Q: What does DFT (PBE) give for TiSiO₄ (titanium orthosilicate) (Pmma) ((001) plane strained biaxially by +1.5%) (remark: doubtful)?
A: The hole conductivity effective mass (directional harmonic mean) is 1.347 m_0.

Q: What does DFT (PBE) give for Fe (elemental iron) (I4/mmm) (+1.2% uniaxial strain parallel to [001])?
A: The a-axis lattice constant is 2.416 angstrom, the c-axis length is 3.727 angstrom, the theoretical density is 8.526 g/cm^3, the nearest-neighbor distance averaged over all atoms is 2.416 angstrom, the shortest Fe nearest-neighbour distance is 2.416 angstrom and the longest Fe–neighbour distance in the first coordination sphere is 2.528 angstrom.
As measured, unstrained Fe (α, bcc, Im-3m) has a density of 7.87 g/cm³ (298 K).